Calculated properties

harmonic transition-state theory on RPBE//rev-vdW-DF2 run on the reaction CH3CH(C)NCHCNCCH2* + O* → CH3CH(C)NCHCNCCH* + OH* on Ni(111) finished: base-10 logarithm of the per-site forward rate constant in s⁻¹ at 200 °C and unit coverages = 4.2, base-10 logarithm of the per-site forward rate constant in s⁻¹ at 300 °C and unit coverages = 5.9, base-10 logarithm of the per-site forward rate constant in s⁻¹ at 400 °C and unit coverages = 7.0, log10 of the site-normalized backward rate constant in s⁻¹ at unit coverages, 300 °C = 5.4
harmonic transition-state theory on r2SCAN+rVV10//rev-vdW-DF2 run on CH3F(a) → CH3(a) + F(a) on the Si-terminated (112) face of the tetragonal polymorph of MoSi2 (remark: the same calculation in rev-vdW-DF2 missed its lab check on barriers; a structure isn't fully relaxed) finished: log10 k_fwd (s⁻¹) at 200 °C = 7.6, log10 k_fwd (s⁻¹) at 300 °C = 8.4, log10 k_fwd (s⁻¹) at 400 °C = 8.9, log10 of the site-normalized backward rate constant in s⁻¹ at unit coverages, 300 °C = -19.1, log10 γ at 300 °C, γ = reaction probability per gas-surface collision = -3.8